a mean-field microkinetic model on r²SCAN+rVV10//rev-vdW-DF2 (worse than guessing on published processes) run on thermal ALD of HfN on Hf/N-terminated HfN(100) from HfI4, then (CH3)3CNH2, doses: 10 Pa for 2 s then 100 Pa for 10 s, with 5 s purges (remark: this model missed its lab check; the model lacks some of a nitride's states, so a lack of growth may be false; no growth of HfN; that may be false, as this functional puts deposition too far uphill) finished: net growth per cycle of hafnium at a deposition temperature of 400 °C = 0.00 atoms/nm², net growth per cycle of nitrogen at a deposition temperature of 400 °C = 0.00 atoms/nm²
a mean-field microkinetic model on r²SCAN+rVV10//rev-vdW-DF2 (worse than guessing on published processes) run on thermal ALD of HfSi on Si-terminated HfSi(210) (axes b < c < a) from Hf(CH3)2Cp2, then Si2H6, doses: 10 Pa for 2 s then 100 Pa for 10 s, with 5 s purges (remark: this model missed its lab check; the model has no sink for the precursor's carbon, so any that stays limits growth; no growth of HfSi, with solid SiC favoured; that may be false, as this functional puts deposition too far uphill) finished: net growth per cycle of hafnium at a deposition temperature of 400 °C = 0.00 atoms/nm², net growth per cycle of silicon at a deposition temperature of 400 °C = 0.00 atoms/nm²